Within rev-vdW-DF2, CH3CHOH on I-precovered Mo(110) (5.3 I/nm²) (lateral cell area: 1.12 nm²) (remark: the layer rearranges into a higher form than its reference, and a lower one may exist) is found to have a minimum adsorbate–surface C–Mo distance of 2.31 Å, a minimum adsorbate–surface H–Mo distance of 1.95 Å, a minimum adsorbate–surface O–Mo distance of 2.27 Å, a longest C–H bond in the adsorbed species of 1.16 Å, a d(C–C) in the adsorbate of 1.53 Å and a d(C–O) in the adsorbate of 1.51 Å.